{"formula": "orthorhombic Nb12PtAl3", "sg": "Pmmm", "xc": "r2SCAN meta-GGA", "resistivity × MFP, worst axis [×10⁻¹⁶ Ω m²]": 18.3}
{"formula": "Hf3RhO", "sg": "Cmcm", "xc": "r2SCAN meta-GGA", "resistivity × MFP, worst axis [×10⁻¹⁶ Ω m²]": 29.1}